Simulation summary

1. SrMgNi4O8 [I-4m2], spins alternating (110) planes: PBEsol+U (remark: doubtful: it includes the strain energy of another functional's geometry) relative energy E_rel (FM-initialized state taken as zero) -68.45 meV per Ni atom
2. SnPbSSe [Pmc21]: r2SCAN+rVV10 atomic volume 26.5 A^3/atom
3. ordered InAs0.5P0.5 [P-4m2], -1% uniaxial strain along [001]: PET-OMAD-S (machine-learned potential) atomic volume 26.7 A^3/atom
4. strontium aluminum niobate (Sr2AlNbO6) [P4/mmm]: SevenNet-l3i5 (machine-learned potential) elastic stiffness c44 96.30 GPa, ν_VRH 0.250, longitudinal sound speed in the polycrystalline material 7.485 km/s, polycrystalline transverse sound velocity 4.322 km/s, elastic-constant Debye temperature TD 615.6 K